Computed values

Within r2SCAN, ErThRh$_{2}$Ga$_{4}$ (space group Amm2) is found to have a ΔE$_{f}$ of -0.8 eV atom⁻¹.